crystal  symmetry  functional  remark  result  experimental value
Cs2HgB9Se9  P-1  r2SCAN  -  E_form -0.54 eV per atom  -
Rb4NiF6  R-3c, No. 167  r2SCAN+U  -  volume per atom 18.8 A^3/atom  -
SrAu4Sn6  I-42m, No. 121  r2SCAN  -  interband contribution to ε_2 at 0.5 eV 96; interband contribution to ε_2 at 0.75 eV 75; interband contribution to ε_2 at 1 eV 66; interband contribution to ε_2 at 1.25 eV 48; interband contribution to ε_2 at 1.5 eV 37; interband contribution to ε_2 at 2 eV 26  -
VWIrPt  Pmmm  r2SCAN  -  E_form -0.43 eV per atom  -
Zr2Cu4Zn5  Fmmm, No. 69  r2SCAN  -  width of the photon-energy range with hyperbolic dispersion 0.00 eV; mean imaginary part of the interband dielectric function from 800 to 2500 nm 47  -
YS2  C2/m, No. 12  r2SCAN  -  shear modulus of elasticity 32.9 GPa; elastic modulus (E) 86.2 GPa; Poisson ratio (ν) 0.31; D_calc 3.69 g cm⁻³; modulus of hydrostatic compression 74.3 GPa; elastic anisotropy (universal index) 0.91  YS2 (phase not stated): density = 4.35 g/cm³ (x-ray)
C12H14O2S  P21, No. 4  r2SCAN+rVV10  -  average Bader volume of C 9.6 Å³; average Bader volume of H 6.2 Å³; average Bader volume of O 17.7 Å³; average Bader volume of S 14.9 Å³  -
MoBi2S  C2/m, No. 12  r2SCAN+rVV10  -  average Bader volume of Mo 14.7 Å³; average Bader volume of Bi 31.9 Å³; average Bader volume of S 23.4 Å³  -
PbReO4Cl  C2/m  r2SCAN+SOC  -  spin splitting ΔE_VB 0.00 meV; linear spin-splitting coefficient for holes 0.00 eV Å; conduction-band spin splitting Δ_c 0.00 meV; CB spin-splitting coefficient α 0.00 eV Å  -
ZrTiIr2  Cmcm  r2SCAN  -  C11 212 GPa; C12 160 GPa; C13 221 GPa; C22 328 GPa; C23 162 GPa; C33 330 GPa  -
RbLiPbF6  P-31c  r2SCAN  -  d_NN(Li–F) 2.05 Å; d_NN(Pb–F) 2.08 Å; d_NN(Rb–F) 2.82 Å  -
CsMn2PdBr8  P-1  HSE06  -  theoretical minimum direct energy gap 1.30 eV  -
BaCuN  C2/c, No. 15  r2SCAN  -  C11 84.5 GPa; C12 42.0 GPa; C13 40.6 GPa; C22 84.8 GPa; C23 49.2 GPa; C33 89.9 GPa  -
Nd2AuP3  Pnma, No. 62  r2SCAN  -  N(E_F) including spin-orbit coupling 0.09 per eV per atom  -
Cu2Zn3(AsO4)4  P1  r2SCAN  -  Bader partial charge averaged over Cu sites 1.36 e; Bader partial charge averaged over Zn sites 1.43 e; Bader partial charge averaged over As sites 2.81 e; Bader partial charge averaged over O sites -1.14 e  -
Rb2PmSmTe4  P2/m, No. 10  r2SCAN+rVV10  4f levels left out  hull distance 0.0 meV atom⁻¹; D_calc 5.31 g cm⁻³; energy of formation including the spin-orbit interaction -1.656 eV per atom  -